With r2SCAN molecular dynamics, we obtain for one impact of a neutral 15 eV Ar atom on Mo(110) with 0.5 ML O in threefold hollows, (2×1) (along the surface normal, aimed 0.1 Å off the outermost atom (O), line of flight 0.10 Å from O located 1.1 Å above the top and 1.65 Å from Mo at the top, substrate at 0 K) (remark: not checked against measurements; one trajectory, not a mean) a number of broken bonds remaining in the slab of 0.00. Calculations on one impact of a neutral 25 eV Ar atom on pristine Cu(100) (arriving at 90° to the surface plane, directed at a point 0.1 Å from the highest copper atom, line of approach 0.10 Å from top Cu and 1.69 Å from Cu 1.8 Å down from the top, target at 0 K) with r2SCAN molecular dynamics (remark: not checked against measurements; one trajectory, not a mean) yield a broken-bond count in the slab among the atoms that remain, after relaxation of 10 and a post-relaxation number of new bonds between the remaining slab atoms of 10. Calculations on one impact of a neutral 25 eV Ne atom on amorphous SiO2 with 1.4 free OH per nm² (incident along the normal, aimed at a point 0.1 Å from the highest Si atom, on a line that passes 1.28 Å from O at the top and 1.96 Å from H 0.1 Å above the top, slab at 0 K) with r2SCAN molecular dynamics (remark: not checked against measurements; one trajectory, not a mean; a learned potential made the glass) yield a number of broken bonds remaining in the slab of 0.00. Calculations on one impact of a neutral 25 eV Ar atom on clean Ru(0001) dosed with 15.9 O atoms per nm² (θ$_i$ = 0°, b = 0.79 Å from O at +1.2 Å and 0.77 Å from Ru at 0 Å relative to the top, T$_{slab}$ = 0 K) with r2SCAN molecular dynamics (remark: not checked against measurements; one trajectory, not a mean) yield a number of broken bonds remaining in the slab of 0.00.